* Sb2SeTe2, sheet, -1% biaxial strain in its plane: DFT-PBE average nearest-neighbour interatomic distance 2.966 angstrom, distance between the outermost atomic planes 7.355 angstrom, minimum first-shell coordination distance d_min of Se 2.830 angstrom, longest center-to-vertex distance in the Se coordination polyhedron 2.830 angstrom
* TiSi [Cmmm, #65]: DFT-PBEsol unit-cell edge length a 3.635 angstrom, unit-cell edge length b 4.110 angstrom, c-axis lattice parameter 3.789 angstrom, crystal density 4.457 g/cm^3, average nearest-neighbour interatomic distance 2.625 angstrom, minimum first-shell coordination distance d_min of Ti 2.625 angstrom; vs measured: TiSi (yeite, FeB type, Pnma): density 4.24 g/cm³ (single crystal, calculated from EBSD cell and empirical formula)
* Sn3C2Ge [P6_3mc, #186]: DFT (r2SCAN) D(E) averaged from about 0.4 eV below to about 0.4 eV above EF 0.193 states/eV per atom
* Cs2InAuBr6 [Fm-3m, #225]: DFT-PBEsol crystal density 5.403 g/cm^3, average nearest-neighbour interatomic distance 2.951 angstrom, unit-cell edge length a 10.91 angstrom, avg. NN distance at the Au site (6 neighbors) 2.722 angstrom